r2SCAN on HSE06 geometries run on wurtzite aluminium nitride (space group P63mc), C_{N}-Zr_{Al} pair, charge -1, spin 1/2, about Cs symmetry, nucleus: Al with 4 N at 1.86 to 1.91 Å, 3.01 Å from the atom with the most spin (remark: the isotropic part lacks core polarization) finished: ²⁷Al isotropic hyperfine coupling constant = 31.5 MHz, ²⁷Al anisotropic hyperfine constant b (A∥ = a + 2b) = -0.47 MHz
DFT-HSE06 run on theta-aluminum(III) oxide, F_{O}-H_{i} pair, charge -1, spin 1/2, on the O site with 3 Al at a mean 1.83 Å, about C1 symmetry, nucleus: Al with 3 O at 1.76 to 1.80 Å and 1 F at 1.93 Å, with the most spin (remark: this charge is never the stable one; the isotropic part lacks core polarization) finished: ²⁷Al isotropic hyperfine coupling constant = 672 MHz, ²⁷Al anisotropic hyperfine constant b (A∥ = a + 2b) = 28.9 MHz